With HISS, we obtain for an O vacancy near the monoclinic-ZrO₂(001)/amorphous-SiO₂ interface (0.5 Å into the monoclinic ZrO2 from interface 2, at a site bonded to 1 Si + 2 Zr) (remark: one site in one model; a metastable level in HSE06; a nearby site is lower; a lower state of another sort isn't counted; the same calculation in HSE06 missed its lab check) a transition level above valence band of monoclinic ZrO2 (+2/+1) of 5.37 eV. Calculations on a gain peak (mostly the antisymmetric C-H stretch of CH3 bonded to C) in the infrared difference spectrum (after less before, reacting groups only, field normal to the surface, 20 cm-1 line width) of the step Cu(acac)2 → Cu(acac)* + acac* on uncovered (0001) face of ruthenium (1.0 nm² cell) with r2SCAN+rVV10 (remark: not checked against measurements; the product may have lower forms) yield an infrared intensity gained (per cell, as that of one line of the same height) of 2.2 km/mol. Calculations on a Zn atom (bonded to 5 O at 1.93 to 2.40 Å) in amorphous In-Ga-Zn-O (In:Ga:Zn = 1:1:4) (defect-free, quenched sample 5) with LAK on r2SCAN geometries (remark: such values missed their lab check; a learned potential made the glass; the sign means little, as η is near 1) yield a quadrupole coupling C_Q of ⁶⁷Zn of 21.2 MHz. With HSE06 on r2SCAN geometries, we obtain for an In atom (neighbours O at 2.05, 2.06, 2.11, 2.14 and 2.60 Å; nearest metal Ga at 3.09 Å; 2.29 Å from the defect) at an O vacancy with one H 2.9 Å away (charge 0; as H on metal; the missing O was bonded to 2 In, 1 Ga and 1 Zn; the metals nearest to the vacant site are Ga at 1.6 Å, In at 2.2 Å, In at 2.3 Å, Zn at 2.4 Å and Ga at 3.2 Å) in amorphous In-Ga-Zn oxide (In:Ga:Zn = 3:1:1) (remark: a learned potential made the glass; the structure isn't a minimum in HSE06; it may ionize in a larger cell; this form is never the stable one in HSE06) a net s spin on the atom (in its PAW sphere) of 0.003 electrons, a net p spin on the atom (in its PAW sphere) of 0.001 electrons and a net d spin on the atom (in its PAW sphere) of 0.003 electrons. With HSE, we obtain for the Mn_B defect in c-BN (with the pure elements as reservoirs) (remark: a hybrid suits this metal reservoir poorly; not checked against measurements) a formation energy with Fermi level in mid gap of 6.59 eV, a most stable charge with Fermi level in mid gap of -1 e, a formation energy with Fermi level at valence band top (charge +2) of 4.52 eV, a formation energy with Fermi level at valence band top (charge +1) of 4.85 eV, a formation energy with Fermi level at valence band top (charge 0) of 6.60 eV and a formation energy with Fermi level at valence band top (charge -1) of 9.48 eV. With GGA-PBEsol, we obtain for rock-salt GaN co-doped with 16.7 at.% Be and 16.7 at.% Si (cation basis) (stress-free, one quasi-random Ga32Be8Si8N48 cell) (remark: the same calculation in r2SCAN+rVV10 missed its lab check) an energy relative to the wurtzite phase of 811.2 meV per formula unit. Calculations on the transition state of the gas-phase ligand exchange MoBr4 + SiH2I2 → MoBr3I + SiH2BrI (triplet path) with ωB97X-D3(BJ) yield a magnitude of the imaginary frequency of 92 cm-1, a total Hirshfeld charge on the first reactant's atoms of -0.09 e and a net spin population on the first reactant's atoms of 1.97. With harmonic transition-state theory on r2SCAN+rVV10//rev-vdW-DF2, we obtain for the reaction H2O* → OH* + H* on Ir(211) precovered with 1.6 (Cp) per nm² (1.82 nm² cell) (remark: the same calculation in rev-vdW-DF2 missed its lab check on clean surfaces' barriers; any barrier to entering the layer is left out) a log10 of the reaction probability per collision from the gas (300 °C, if the layer doesn't block it) of -0.3. Calculations on the aqueous cleavage of the Ga-O bond of Ga(OH)2(H2O)-OGa(OH)2(H2O) (a cluster model of Ga2O3) by oxalic acid (3 further explicit waters, etchant at 1 mol/L, a path on which the metal first binds the new group) with PBE0-D3(BJ)/SMD//B3LYP-D4 (remark: this method missed its lab check; no saddle was found, so a constrained structure stands in for it; includes the metal's uptake of water; the metal may hold too few waters; forms with a further bridge, which can be much lower, were left out) yield a Gibbs energy of the second transition state relative to the separated reactants (Ga-O forms, 25 °C) of -29.3 kJ/mol. With GGA-PBEsol, we obtain for antipolar orthorhombic (Pbca) HfO₂ doped with 12.5 cat.% Al, charge-compensated by oxygen vacancies on 3.12% of the O sites (clamped to the polar phase's (001) plane at -2% biaxial strain, in its own lowest orientation, one quasi-random Hf28Al4O62 cell) (remark: not checked against measurements) a shortest edge of the pseudocubic cell of 4.877 Å, a middle edge of the pseudocubic cell of 5.055 Å and a longest edge of the pseudocubic cell of 5.139 Å. Calculations on gaseous SiF3(OCH2CF3) (name: trifluoro(2,2,2-trifluoroethoxy)silane) with binary-encounter-Bethe (BEB) theory on G0W0 levels//ωB97X-D3(BJ) (remark: this method missed its lab check) yield a peak total electron-impact ionization cross section of 13.9 Å². With HSE, we obtain for Al on Si's site next to interstitial Cr in diamond cubic Si (Fd-3m) (net spin 4 μB at charge +1 and 5 μB at charge 0) (remark: such values missed their lab check) a relaxation energy (charge +1, from the geometry of charge 0) of 0.07 eV, a Huang Rhys factor (charge +1, from the geometry of charge 0) of 2.9, an effective phonon energy (charge +1, along the +1/0 configuration coordinate) of 23 meV, a relaxation energy (charge 0, from the geometry of charge +1) of 0.07 eV, a Huang Rhys factor (charge 0, from the geometry of charge +1) of 3.1 and an effective phonon energy (charge 0, along the +1/0 configuration coordinate) of 23 meV.